With harmonic transition-state theory on rev-vdW-DF2, we obtain for the reaction Ru(CH2CHCHCH2)(PhEt)* → Ru(PhEt)* + CH2CHCHCH2* on Ru(10-11) (PhEt: ethylbenzene) (remark: this method missed its lab check on barriers; the barrier may be far too high, as the path may not begin at the reactant's lowest pose; the saddle is mainly another motion than the bond's breaking) a log10 of the rate constant of the forward reaction in s⁻¹ at 200 °C of 7.7, a log10 of the rate constant of the forward reaction in s⁻¹ at 300 °C of 8.8, a log10 of the rate constant of the forward reaction in s⁻¹ at 400 °C of 9.5, a log10 of the reverse reaction rate per site in s⁻¹ at unit coverages and 300 °C of 8.1 and a log10 of the reactive sticking coefficient at 300 °C of 0.0.
Calculations on the CHCHCC* fragmentation step giving C2H2* + C2* on an Mo(110) slab with harmonic transition-state theory on rev-vdW-DF2 (remark: this method missed its lab check on barriers) yield a log10 of the rate constant of the forward reaction in s⁻¹ at 200 °C of 10.3, a log10 of the rate constant of the forward reaction in s⁻¹ at 300 °C of 10.8, a log10 of the rate constant of the forward reaction in s⁻¹ at 400 °C of 11.1 and a log10 of the reverse reaction rate per site in s⁻¹ at unit coverages and 300 °C of 1.0.
With harmonic transition-state theory on rev-vdW-DF2, we obtain for the dissociation of adsorbed CH3CH2C(O)CHCCHC into adsorbed CH3CH2C(O)CHCCC and H on Ir(211) (remark: this method missed its lab check on barriers) a log10 of the rate constant of the forward reaction in s⁻¹ at 200 °C of 4.3, a log10 of the rate constant of the forward reaction in s⁻¹ at 300 °C of 6.0, a log10 of the rate constant of the forward reaction in s⁻¹ at 400 °C of 7.2 and a log10 of the reverse reaction rate per site in s⁻¹ at unit coverages and 300 °C of 5.7.
With harmonic transition-state theory on rev-vdW-DF2, we obtain for Rh(CH2CHCH2)2* + O* → Rh(CH2CHCH2)* + CH2CHCH2O* on Rh(111) (remark: this method missed its lab check on barriers; only an estimate, as no saddle converged) a log₁₀(k_1/s⁻¹), forward step, per site with θ = 1 for each adsorbed reactant, T = 200 °C of -1.9, a log₁₀(k_1/s⁻¹), forward step, per site with θ = 1 for each adsorbed reactant, T = 300 °C of 0.7, a log₁₀(k_1/s⁻¹), forward step, per site with θ = 1 for each adsorbed reactant, T = 400 °C of 2.5 and a log10 of the reverse reaction rate per site in s⁻¹ at unit coverages and 300 °C of 5.7.
Calculations on the dissociation of adsorbed CHNC(CH3)NC into adsorbed CNC(CH3)NC and H on Ni(111) with harmonic transition-state theory on r2SCAN+rVV10//rev-vdW-DF2 (remark: the same calculation in rev-vdW-DF2 missed its lab check on barriers) yield a log10 of the rate constant of the forward reaction in s⁻¹ at 200 °C of 13.0, a log10 of the rate constant of the forward reaction in s⁻¹ at 300 °C of 13.1, a log10 of the rate constant of the forward reaction in s⁻¹ at 400 °C of 13.1 and a log10 of the reverse reaction rate per site in s⁻¹ at unit coverages and 300 °C of 5.6.
Calculations on SiFI* -> SiI* + F* on δ-Ni2Si(100) with Ni termination, in the b < a < c setting with harmonic transition-state theory on r2SCAN+rVV10//rev-vdW-DF2 (remark: the same calculation in rev-vdW-DF2 missed its lab check on barriers; an adsorbate has partly split) yield a log10 of the rate constant of the forward reaction in s⁻¹ at 200 °C of -2.1, a log10 of the rate constant of the forward reaction in s⁻¹ at 300 °C of 0.5 and a log10 of the rate constant of the forward reaction in s⁻¹ at 400 °C of 2.3.